Calculated properties

## KNb$_3$O$_6$(SeO$_3$)$_2$ (No. 57)
DFT-r2SCAN results
V$_{zz}$ at the K nucleus: 1.06 ×10²¹ V/m²
quadrupole asymmetry parameter for potassium: 0.63
K quadrupolar coupling magnitude: 1.55 MHz
highest K NQR frequency: 0.825 MHz
V$_{zz}$ at the Se nucleus: -34.8 ×10²¹ V/m²
quadrupole asymmetry parameter for selenium: 0.02

## TmAlSi (No. 63)
DFT-r2SCAN results
V$_{zz}$ at the Al nucleus: -1.68 ×10²¹ V/m²
quadrupole asymmetry parameter for aluminum: 0.37
Al quadrupolar coupling magnitude: 5.96 MHz
highest Al NQR frequency: 1.74 MHz
V$_{zz}$ at the Si nucleus: -1.95 ×10²¹ V/m²
quadrupole asymmetry parameter for silicon: 0.96

## YCu2Sn2 (C2/m)
DFT-r2SCAN results
V$_{zz}$ at the Y nucleus: 3.48 ×10²¹ V/m²
quadrupole asymmetry parameter for yttrium: 0.86
V$_{zz}$ at the Cu nucleus: 1.65 ×10²¹ V/m²
quadrupole asymmetry parameter for copper: 0.84
Cu quadrupolar coupling magnitude: 8.79 MHz
highest Cu NQR frequency: 4.88 MHz

## Cs2Zr7CI18 (R-3)
r2SCAN+rVV10 results
V$_{zz}$ at the Cs nucleus: -1.16 ×10²¹ V/m²
quadrupole asymmetry parameter for cesium: 0.00
Cs quadrupolar coupling magnitude: 0.096 MHz
highest Cs NQR frequency: 0.021 MHz
V$_{zz}$ at the C nucleus: 0.005 ×10²¹ V/m²
quadrupole asymmetry parameter for carbon: 0.00